Computed values

Q: What does r2SCAN meta-GGA give for Ca2CrP3 in P-1?
A: The elastic Debye temperature θD is 376.4 K.

Task: estimate the HSE06+D3 result for ordered BeBr1.5I0.5 in #8.
Answer: calculated smallest direct gap 6.194 eV

Task: estimate the MACE-MPA-0 (machine-learned potential) result for Ba4PtSeI2 in P2/m.
Answer: lowest optical phonon frequency at Γ (imaginary shown as negative) 36.98 cm^-1

Task: estimate the DFT (PBEsol) result for ZnHgCd4Se6 in #156.
Answer: lowest optical phonon frequency at Γ (imaginary shown as negative) 18.26 cm^-1

Task: estimate the DFT (PBEsol) result for Ni3Ag2IrCu9 in Cm.
Answer: density of electronic states g(E) within roughly 0.4 eV on either side of the Fermi level 0.759 states/eV per atom, DOS spin polarization near EF -18.72 % and largest single-site spin moment (m_max) 0.351 μB

Task: estimate the MACE-MPA-0 (machine-learned potential) result for Zn2PbS3 in P-3m1.
Answer: lowest optical phonon frequency at Γ (imaginary shown as negative) -93.12 cm^-1

Task: estimate the DFT-LDA result for Sn2Se3 in #166.
Answer: density of electronic states g(E) within roughly 0.2 eV on either side of the Fermi level 0.163 states/eV per atom

Task: estimate the PET-OMat-S (machine-learned potential) result for VNbTa2O10 in #8.
Answer: lowest optical phonon frequency at Γ (imaginary shown as negative) -230.4 cm^-1

Q: What does HSE06 hybrid DFT give for SnCN2 in #194 (remark: doubtful)?
A: The calculated smallest direct gap is 2.206 eV.

Q: What does DFT (PBEsol) give for ordered Nb0.375Ta0.625 in #123?
A: The mean atomic volume is 18 Å3/atom.

Task: estimate the AM05 result for Cd4ZnSeTe4 in I-4m2.
Answer: E_form -0.3 eV atom⁻¹

Task: estimate the DFT (PBEsol) result for Mo4GaPbC2 in P-6m2.
Answer: density of electronic states g(E) within roughly 0.2 eV on either side of the Fermi level 0.615 states/eV per atom

Q: What does DFT-LDA give for Zn3FeLu4 in #123 (remark: doubtful: it includes the strain energy of another functional's geometry)?
A: The E_form is -0.3 eV atom⁻¹.

Q: What does r2SCAN meta-GGA give for RbCaVI2Cl4 in C2 (spins alternating (010) planes) (remark: doubtful: it includes the strain energy of another functional's geometry)?
A: The energy relative to the ferromagnetically initialized configuration is -0.63 meV per V atom.

Task: estimate the TM result for Ni2Co2GeSi in #99 (remark: doubtful).
Answer: E_form -0.3 eV atom⁻¹

Q: What does PBE0 give for Al2InScN4 in #156 (-3% uniaxial strain along [0001], other dimensions held)?
A: The calculated bandgap energy is 3.8 eV.